Calculated properties

crystal & space group & theory & remark & computed band gap [eV] & measured \\
\hline
monoclinic Y2WO6 (yttrium oxytungstate) & P2/c, No. 13 & DFT-r2SCAN & - & 3.76 & - \\
Sr2Al6O11 & Pnnm & DFT-HSE06 & - & 5.93 & - \\
Ca2In2O5 & Pnma & DFT-r2SCAN & - & 1.84 & - \\
orthorhombic AgScSe2 & P2_12_12_1, No. 19 & DFT-HSE06 & - & 1.73 & - \\
orthorhombic perovskite sodium metaantimonate & - & DFT-HSE06 & - & 3.05 & NaSbO3 (ilmenite, R-3): band gap 3.6 eV \\
orthorhombic ClO4Sc3 & Cmcm, No. 63 & DFT-HSE06 & - & 6.12 & - \\
defect chalcopyrite cadmium gallium telluride & - & HSEsol & - & 1.95 & - \\
cubic NiO (nickel monoxide) & Fm-3m, No. 225 & DFT-HSE06 & - & 4.51 & band gap 3.7 eV (rock salt) \\
trigonal N4O9Si6Sr3 & P3, No. 143 & DFT-HSE06 & - & 5.75 & - \\
hexagonal dysprosium(III) hydroxide & - & r²SCANh & 4f levels left out & 5.27 & - \\
Y2HgO4 & P-3m1 & DFT-r2SCAN & - & 2.85 & - \\
rhombohedral Mg2SeTe & R3m, No. 160 & G0W0 with spin-orbit coupling & - & 3.28 & - \\